DFT results

[SiO$_2$(OH)$_2$]2− in water (singlet with a tetrahedral ligand arrangement) was studied in ωB97M-V/SMD//B3LYP-D4 with no outer waters, where its Wiberg bond order from Si to oxo equals 1.00 and its Wiberg bond order from Si to hydroxide equals 0.59.